Simulation summary

PBEsol predicts that In substituting for Sn in zinc metastannate (ZnSnO3) [R32] (site fraction 1/8) (remark: doubtful: the moment doesn't fit the electron count, so bands are partly filled on this k-mesh) has a net spin magnetization integrated over the cell of 0.869 Bohr magnetons and a maximum local spin moment of 0.071 Bohr magnetons.
PBEsol predicts that a neutral Sc vacancy in ScAlN2 [P4/mmm] (32-atom cell) (remark: doubtful) has a net spin magnetization integrated over the cell of 0.455 Bohr magnetons and a maximum local spin moment of 0.090 Bohr magnetons.